Task: estimate the r²SCAN result for Sr8MgZn2 in C2/m (remark: elastically unstable).
Answer: elastic constant (C11) 30.3 GPa, elastic constant (C12) 6.0 GPa, elastic constant (C13) 11.2 GPa, elastic constant (C22) 31.1 GPa, elastic constant (C23) 9.9 GPa and elastic constant (C33) 25.2 GPa